Simulation summary

Q: What does DFT (r2SCAN) give for Sr2AlNbO6 in R-3m?
A: The crystallographic density Dx is 5.45 g/cc, the decomposition energy (negative if stable) is 33 meV per atom and the atomisation energy per atom is 6.33 eV atom⁻¹.

Task: estimate the r²SCAN+rVV10 result for Y2MgTe4 in R-3m.
Answer: crystallographic density Dx 5.20 g/cc and atomisation energy per atom 4.35 eV atom⁻¹